r²SCAN, averaged at 300 K gives AlLiP2Se6 (space group P312, No. 149) an average hole effective mass of 1.35 m0.